DFT results

We ran PBEsol on HSE06 geometries on V_{P}–Cd_{Ga} in GaP (charge +1, spin 1/2, about Cs symmetry, nucleus: P with 4 Ga at 2.36 to 2.37 Å, 5.8 Å from the atom with the most spin, mean of 2 alike) (remark: this charge is never the stable one) and found that its spin-up minus spin-down electron count in the atom's Voronoi cell is 0.006 electrons. We ran DFT (PBEsol) on diffusion of the interstitial F in bulk MnP-type NiSi (remark: not checked against measurements; a path might leave an antisite behind; some host atoms leave their sites in the lowest form) and found that its migration energy barrier is 0.47 eV. When near-interface oxygen vacancy in a-Al2O3/a-SiO2 (depth in a-Al2O3 = 5.2 Å, relative to interface 1) is calculated with hybrid DFT (HSE06) (remark: one site in one model; the glass itself may hold the carrier; this method missed its lab check), the ε(0/-2) − E_VBM, a-Al2O3 is 5.05 eV. When an O atom (bonded to 2 Ga and 2 Zn; 2.99 Å from the defect) at an O vacancy (charge 0; the missing O was bonded to 3 Ga; nearest metals Ga at 1.4 Å, Ga at 1.7 Å, Ga at 2.4 Å, Zn at 3.4 Å and Zn at 3.7 Å) in amorphous ternary oxide containing gallium and zinc in a mole ratio of 1 to 2 is calculated with DFT (r2SCAN) (remark: such values missed their lab check; a learned potential made the glass; includes a lasting rearrangement of the glass), the ¹⁷O quadrupolar coupling constant C_Q is -3.43 MHz and the EFG tensor asymmetry is 0.39.